With r2SCAN with half a core hole, we obtain for an O atom (neighbours Ga at 1.86 Å (which has 5 O), Ga at 2.05 Å (5 O), In at 2.13 Å (5 O); 1.92 Å from the defect) at an O vacancy (charge +2; the missing O was bonded to 3 Ga; nearest metals Ga at 1.8 Å, Ga at 2.1 Å, Ga at 2.3 Å, In at 2.8 Å and Ga at 3.3 Å) in amorphous In-Ga-Zn oxide (In:Ga:Zn = 1:4:1) (remark: such values missed their lab check; a learned potential made the glass; includes a lasting rearrangement of the glass) an O K-edge absorption onset shift relative to the same atom without the defect of 0.30 eV and an O K-edge XAS spectral centroid relative to that of the same atom in the absence of the defect of 0.25 eV.

Calculations on an O atom (neighbours In at 2.11 Å (which has 5 O), In at 2.15 Å (6 O), In at 2.23 Å (4 O), In at 2.38 Å (6 O); 1.89 Å from the defect) at an O vacancy (charge 0; the missing O was bonded to 3 In; nearest metals In at 2.1 Å, In at 2.2 Å, In at 2.8 Å, In at 3.6 Å and In at 3.6 Å) in amorphous In-Ga-Zn-O (In:Ga:Zn = 10:1:1) with r2SCAN with a full core hole (remark: such values missed their lab check; a learned potential made the glass; it may ionize in a larger cell; includes a lasting rearrangement of the glass) yield an O K-edge absorption onset shift relative to the same atom without the defect of -0.41 eV and an O K-edge XAS spectral centroid relative to that of the same atom in the absence of the defect of -0.04 eV.

With r2SCAN with half a core hole, we obtain for an O atom (neighbours Ga at 1.82 Å (which has 4 O), Zn at 1.88 Å (3 O), In at 2.54 Å (4 O); 3.37 Å from the defect) at an O vacancy (charge 0; the missing O was bonded to 2 In and 1 Ga; nearest metals In at 1.5 Å, Ga at 1.9 Å, Zn at 3.0 Å, In at 3.1 Å and Ga at 3.4 Å) in InGaZnO4 in a low-density amorphous state at 4.75 g/cm³ (remark: such values missed their lab check; a learned potential made the glass; includes a lasting rearrangement of the glass) an O K-edge absorption onset shift relative to the same atom without the defect of -0.71 eV and an O K-edge XAS spectral centroid relative to that of the same atom in the absence of the defect of -0.07 eV.

Calculations on an O atom (neighbours Ga at 1.92 Å (which has 4 O), Ga at 1.99 Å (4 O), In at 2.10 Å (5 O), Zn at 2.32 Å (4 O); 3.8 Å from the defect) at an O vacancy (charge +2; the missing O was bonded to 2 Ga and 1 Zn; nearest metals Zn at 1.9 Å, Ga at 2.2 Å, Zn at 2.5 Å, Zn at 2.6 Å and Ga at 2.9 Å) in amorphous In-Ga-Zn-O (In:Ga:Zn = 1:1:2) with LAK with a full core hole on r2SCAN geometries (remark: such values missed their lab check; a learned potential made the glass; includes a lasting rearrangement of the glass) yield an O K-edge absorption onset shift relative to the same atom without the defect of 0.44 eV and an O K-edge XAS spectral centroid relative to that of the same atom in the absence of the defect of -0.66 eV.

Calculations on an O atom (of a hydroxyl; neighbours Ga at 1.91 Å (which has 4 O), Zn at 2.02 Å (4 O), In at 2.53 Å (5 O); H at 0.975 Å; 0.98 Å from the defect) at interstitial H (charge +1; as a hydroxyl; nearest metals Ga at 2.4 Å, Zn at 2.5 Å, Ga at 2.9 Å, In at 3.0 Å and In at 3.0 Å) in amorphous In-Ga-Zn-O (In:Ga:Zn = 1:3:2) with r2SCAN with half a core hole (remark: such values missed their lab check; a learned potential made the glass) yield an O K-edge absorption onset shift relative to the same atom without the defect of 2.49 eV and an O K-edge XAS spectral centroid relative to that of the same atom in the absence of the defect of 1.25 eV.

With LAK with a full core hole on r2SCAN geometries, we obtain for the O atom (of those within 4 Å) whose 1s level changes most at an O vacancy (charge +2) in a-In-Zn-O (cation ratio In:Zn = 1:5) (remark: such values missed their lab check; a learned potential made the glass; some sites aren't minima in HSE06; some sites include a lasting rearrangement of the glass) an avg. O K-edge XAS ΔE_onset (3 sites bonded to 2 In + 2 Zn, ref. same atom without defect) of -0.09 eV, an avg. O K-edge XAS ΔE_onset (11 sites bonded to 1 In + 3 Zn, ref. same atom without defect) of -0.40 eV, a mean O K-edge threshold shift with respect to the defect-free structure at the same site, 9 sites bonded to 4 Zn of 0.11 eV, a ⟨ΔE_centroid⟩ (O K-edge XAS, same atom with defect minus without, mean over 25 sites) of -0.13 eV, a shift of the intensity-weighted mean energy of the oxygen K-edge absorption from the same atom's defect-free value, minimum over 25 sites of -0.80 eV and a first-moment (centroid) shift ΔE of the O K-edge absorption versus the same atom in the defect-free host, highest of 25 sites of 0.35 eV.

Calculations on an O atom (neighbours In at 2.08 Å (which has 5 O), In at 2.12 Å (5 O), In at 2.24 Å (6 O), In at 2.27 Å (6 O); 3.43 Å from the defect) at an O vacancy (charge +2; the missing O was bonded to 4 In; nearest metals In at 2.3 Å, In at 2.5 Å, In at 2.6 Å, In at 2.7 Å and Zn at 3.2 Å) in a-In-Zn-O (cation ratio In:Zn = 5:1) with r2SCAN with half a core hole (remark: such values missed their lab check; a learned potential made the glass) yield an O K-edge absorption onset shift relative to the same atom without the defect of -0.36 eV and an O K-edge XAS spectral centroid relative to that of the same atom in the absence of the defect of 0.49 eV.

With r2SCAN with a full core hole, we obtain for the O atom (of those within 4 Å) whose 1s level changes most at an O vacancy (charge 0) in amorphous In-Ga-Zn-O (In:Ga:Zn = 1:1:4) (remark: such values missed their lab check; a learned potential made the glass; some sites may ionize in a larger cell; some sites include a lasting rearrangement of the glass) a change in onset energy of an atom's O K-edge absorption on introducing the defect, highest of 25 sites of 0.86 eV, a SD (1σ) of the shift in O K-edge XANES onset energy over 25 sites of 0.32 eV, an avg. O K-edge XAS ΔE_onset (5 sites bonded to 1 Ga + 3 Zn, ref. same atom without defect) of -0.16 eV, an avg. O K-edge XAS ΔE_onset (3 sites bonded to 2 In + 2 Zn, ref. same atom without defect) of -0.11 eV, an average defect-induced shift in the absorption onset of the O K edge, same atom with and without the defect, for the 3 absorbing sites bonded to 1 In, 1 Ga and 2 Zn of -0.17 eV and a mean O K-edge threshold shift with respect to the defect-free structure at the same site, 5 sites bonded to 4 Zn of -0.31 eV.

With r2SCAN with half a core hole, we obtain for an O atom (of a hydroxyl; neighbours Zn at 2.02 Å (which has 4 O), Ga at 2.03 Å (5 O), In at 2.30 Å (6 O); H at 0.971 Å; 0.97 Å from the defect) at interstitial H (charge +1; as a hydroxyl; nearest metals Ga at 2.4 Å, In at 2.5 Å, Ga at 2.5 Å, Zn at 2.6 Å and Ga at 2.9 Å) in amorphous In-Ga-Zn-O (In:Ga:Zn = 2:2:1) (remark: such values missed their lab check; a learned potential made the glass) an O K-edge absorption onset shift relative to the same atom without the defect of 1.63 eV and an O K-edge XAS spectral centroid relative to that of the same atom in the absence of the defect of 1.09 eV.

With LAK with a full core hole on r2SCAN geometries, we obtain for an O atom (neighbours In at 2.06 Å (which has 5 O), In at 2.07 Å (5 O), In at 2.07 Å (6 O); 2.51 Å from the defect) at an O vacancy (charge 0; the missing O was bonded to 4 In; nearest metals In at 1.9 Å, In at 2.0 Å, In at 2.4 Å, In at 2.5 Å and In at 3.6 Å) in In2O3 in the amorphous phase (remark: such values missed their lab check; a learned potential made the glass; it may ionize in a larger cell) an O K-edge absorption onset shift relative to the same atom without the defect of -0.10 eV and an O K-edge XAS spectral centroid relative to that of the same atom in the absence of the defect of -0.06 eV.

With LAK with a full core hole on r2SCAN geometries, we obtain for an O atom (of a hydroxyl; neighbours Zn at 2.13 Å (which has 4 O), In at 2.24 Å (6 O), In at 2.40 Å (5 O); H at 0.990 Å; 0.99 Å from the defect) at interstitial H (charge +1; as a hydroxyl; nearest metals Zn at 2.2 Å, In at 2.6 Å, In at 2.7 Å, In at 2.7 Å and In at 2.9 Å) in a-In-Zn-O (cation ratio In:Zn = 1:1) (remark: such values missed their lab check; a learned potential made the glass) an O K-edge absorption onset shift relative to the same atom without the defect of 1.83 eV and an O K-edge XAS spectral centroid relative to that of the same atom in the absence of the defect of 0.83 eV.

Calculations on an O atom (of a hydroxyl; neighbours In at 2.29 Å (which has 6 O), In at 2.40 Å (6 O), In at 2.44 Å (6 O); H at 0.981 Å; 0.98 Å from the defect) at interstitial H (charge +1; as a hydroxyl; nearest metals In at 2.5 Å, In at 2.7 Å, In at 2.9 Å, In at 3.2 Å and In at 3.3 Å) in a-In-Ga-O (cation ratio In:Ga = 3:1) with r2SCAN with half a core hole (remark: such values missed their lab check; a learned potential made the glass) yield an O K-edge absorption onset shift relative to the same atom without the defect of 1.90 eV and an O K-edge XAS spectral centroid relative to that of the same atom in the absence of the defect of 1.73 eV.

Calculations on an O atom (neighbours Zn at 2.00 Å (which has 4 O), Zn at 2.08 Å (6 O), In at 2.11 Å (5 O), In at 2.16 Å (5 O); 2.46 Å from the defect) at an O vacancy (charge +2; the missing O was bonded to 2 In and 1 Zn; nearest metals In at 2.3 Å, Zn at 2.6 Å, Zn at 2.8 Å, In at 2.9 Å and Zn at 3.2 Å) in amorphous In-Ga-Zn-O (In:Ga:Zn = 2:1:2) with LAK with a full core hole on r2SCAN geometries (remark: such values missed their lab check; a learned potential made the glass) yield an O K-edge absorption onset shift relative to the same atom without the defect of -0.61 eV and an O K-edge XAS spectral centroid relative to that of the same atom in the absence of the defect of -0.44 eV.

Calculations on an O atom (neighbours Zn at 1.92 Å (which has 4 O), Zn at 1.95 Å (4 O), In at 2.09 Å (6 O); 3.96 Å from the defect) at an O vacancy (charge 0; the missing O was bonded to 2 In and 2 Zn; nearest metals In at 1.5 Å, Zn at 1.9 Å, In at 2.6 Å, Zn at 3.0 Å and Zn at 3.0 Å) in a-In-Zn-O (cation ratio In:Zn = 1:2) with LAK with a full core hole on r2SCAN geometries (remark: such values missed their lab check; a learned potential made the glass) yield an O K-edge absorption onset shift relative to the same atom without the defect of -0.08 eV and an O K-edge XAS spectral centroid relative to that of the same atom in the absence of the defect of 0.10 eV.

With r2SCAN with half a core hole, we obtain for an O atom (neighbours Ga at 1.83 Å (which has 4 O), Ga at 1.89 Å (5 O), Ga at 1.93 Å (3 O); 3.0 Å from the defect) at an O vacancy (charge 0; the missing O was bonded to 3 Ga; nearest metals Ga at 1.5 Å, Ga at 1.6 Å, Ga at 2.3 Å, Ga at 3.4 Å and Ga at 3.4 Å) in a-Ga-Zn-O (cation ratio Ga:Zn = 5:1) (remark: such values missed their lab check; a learned potential made the glass) an O K-edge absorption onset shift relative to the same atom without the defect of -0.27 eV and an O K-edge XAS spectral centroid relative to that of the same atom in the absence of the defect of -0.05 eV.

With LAK with a full core hole on r2SCAN geometries, we obtain for an O atom (neighbours Ga at 1.88 Å (which has 4 O), Ga at 2.01 Å (5 O), In at 2.16 Å (5 O), In at 2.45 Å (5 O); 1.63 Å from the defect) at an O vacancy (charge +2; the missing O was bonded to 2 In and 1 Ga; nearest metals In at 2.1 Å, Ga at 2.2 Å, In at 2.5 Å, In at 2.9 Å and In at 3.1 Å) in a-In-Ga-O (cation ratio In:Ga = 1:2) (remark: such values missed their lab check; a learned potential made the glass; includes a lasting rearrangement of the glass) an O K-edge absorption onset shift relative to the same atom without the defect of 0.45 eV and an O K-edge XAS spectral centroid relative to that of the same atom in the absence of the defect of -0.22 eV.

With LAK with a full core hole on r2SCAN geometries, we obtain for the O atom (of those within 4 Å) whose 1s level changes most at an O vacancy (charge +2) in amorphous In-Ga-Zn-O (In:Ga:Zn = 1:3:6) (remark: such values missed their lab check; a learned potential made the glass; some sites aren't minima in HSE06; most sites include a lasting rearrangement of the glass) an avg. O K-edge XAS ΔE_onset (3 sites bonded to 1 Ga + 2 Zn, ref. same atom without defect) of -0.51 eV, an avg. O K-edge XAS ΔE_onset (6 sites bonded to 1 Ga + 3 Zn, ref. same atom without defect) of 0.05 eV, an average defect-induced shift in the absorption onset of the O K edge, same atom with and without the defect, for the 4 absorbing sites bonded to 1 In, 1 Ga and 1 Zn of -0.46 eV, an average defect-induced shift in the absorption onset of the O K edge, same atom with and without the defect, for the 7 absorbing sites bonded to 1 In, 1 Ga and 2 Zn of -0.03 eV, an avg. O K-edge XAS ΔE_onset (3 sites bonded to 1 In + 3 Zn, ref. same atom without defect) of -0.08 eV and a mean O K-edge threshold shift with respect to the defect-free structure at the same site, 3 sites bonded to 4 Zn of 0.02 eV.